Calculated properties

[HSE] RuB₁₄₄O₂₃ (space group P3m1): theoretical band gap with SOC = 1.61 eV